First-principles data

Task: estimate the DFT-r2SCAN result for the (0001) surface plane of Mo$_{2}$Ti$_{3}$ (R-3m) (4.6 Å slab).
Answer: work function 3.65 eV

Q: What does BEEF-vdW give for the (101) surface of TaNb4Si3 (I4/mcm) (9.0 Å film)?
A: The work function is 4.20 eV.

Q: What does BLYP+SOC give for the (001) surface of MnSi2 (I4/mmm) (7.3 Å film)?
A: The work function is 4.17 eV.

Task: estimate the DFT-PBEsol result for the (10-10) surface plane of SnAu$_{5}$ (R32) (5.9 Å slab).
Answer: work function 4.87 eV

Q: What does DFT (LDA) give for the (100) surface plane of GaNi$_{7}$As$_{2}$ (I4/mmm) (5.4 Å slab) (remark: doubtful: the cells may differ in a second way, such as a distortion that only some of them made, so their differences needn't come from the stated change)?
A: The work function is 4.69 eV.

Q: What does r²SCAN+SOC give for the (11-20) surface of Sr6Pt2Au (P-31m) (3.7 Å film)?
A: The work function is 2.60 eV.

Task: estimate the DFT-HSE06 result for the (001) surface plane of MnSb$_{2}$ (Pa-3) (6.5 Å slab) (remark: doubtful).
Answer: work function 4.68 eV

Task: estimate the rVV10 result for the (110) surface plane of AlCuNiIr (F-43m) (8.2 Å slab).
Answer: work function 5.07 eV

Q: What does DFT-r2SCAN give for the (110) surface plane of MoNb (Pm-3m) (13.6 Å slab)?
A: The work function is 4.54 eV.

Task: estimate the DFT-r2SCAN result for the (10-10) surface plane of In$_{2}$S (P31m) (22.8 Å slab) (remark: doubtful).
Answer: work function 3.60 eV

Task: estimate the DFT (LDA) result for a (10-10) film of AuPd$_{2}$Y$_{3}$Mg$_{3}$ (about 13 Å thick, orientation given in the ordered crystal's axes, with scandium in place of the outermost yttrium).
Answer: work function 3.54 eV

Task: estimate the HSEsol result for the (110) surface plane of Au$_{4}$Si (I-42m) (15.9 Å slab).
Answer: work function 4.50 eV

Task: estimate the MS-PBEl result for the (11-20) surface plane of PtNbGe (P-6m2) (8.6 Å slab).
Answer: work function 4.57 eV

Q: What does DFT-PBEsol give for the (0001) surface plane of Al (R-3m) (14.0 Å slab)?
A: The work function is 4.08 eV.
As measured, Al (fcc, Fm-3m) has a work function of 4.19 eV.

Q: What does vdW-DF2 give for the (101) surface plane of U$_{2}$O$_{2}$Te (I4/mmm) (7.4 Å slab) (remark: doubtful)?
A: The work function is 2.92 eV.

Task: estimate the DFT-r2SCAN result for the (010) surface plane of Sc$_{3}$AsSe$_{2}$ (C2/m) (11.5 Å slab).
Answer: work function 3.44 eV

Q: What does vdW-DF3-opt1 give for the (100) surface plane of Zn$_{3}$AuSr (I4mm) (6.4 Å slab)?
A: The work function is 3.49 eV.

Task: estimate the HSE03 result for the (11-20) surface plane of Pd$_{2}$PtGe$_{4}$ (R-3m) (9.8 Å slab).
Answer: work function 4.71 eV

Q: What does SG4 give for the (110) surface of In2GeSTe2 (I4mm) (5.9 Å film)?
A: The work function is 3.97 eV.

Task: estimate the DFT-PBEsol result for the (101) surface plane of AuCo$_{2}$Hf$_{2}$ (P4/mbm) (10.2 Å slab).
Answer: work function 3.85 eV

Q: What does optPBE-vdW give for the (110) surface plane of CuNiLaCa (Amm2) (5.7 Å slab)?
A: The work function is 2.73 eV.

Q: What does rev-vdW-DF2 give for a sheet of VMoSe$_{4}$ (Pm) (1-layer)?
A: The work function is 5.60 eV.

Task: estimate the HISS result for the (11-20) surface plane of Nb$_{2}$Ta$_{2}$CN (P3m1) (9.3 Å slab).
Answer: work function 3.40 eV

Task: estimate the DFT (LDA) result for a sheet of ZrTiTe4 (C2/m) (1 layer) (remark: doubtful).
Answer: work function 5.04 eV